Computed values

Calculations on trigonal Am₆MnSi₂S₁₄ [P3, no. 143] with DFT-r2SCAN yield a DOS at E_F with SOC of 0.89 per eV per atom.

Calculations on hexagonal Bi₃Ti₂Zr₃ [P6₃/mcm, no. 193] with DFT-r2SCAN yield a calculated band-gap energy of 0.00 eV.

With DFT-r2SCAN, we obtain for orthorhombic Fe₄TmGe₂ [Pnnm, no. 58] a V_zz at the Ge nucleus of 1.92 ×10²¹ V/m², a (V_xx − V_yy)/V_zz at the Ge site of 0.77, a size of the Ge NMR quadrupolar coupling C_Q of 9.10 MHz and a maximum germanium nuclear quadrupole resonance (NQR) frequency of 1.44 MHz.

With r2SCAN+rVV10, we obtain for tetragonal uranium nitride bromide [P4/nmm, no. 129] an average atomic basin volume of uranium from Bader analysis of 18.7 Å³, an average atomic basin volume of nitrogen from Bader analysis of 12.0 Å³ and an average atomic basin volume of bromine from Bader analysis of 29.2 Å³.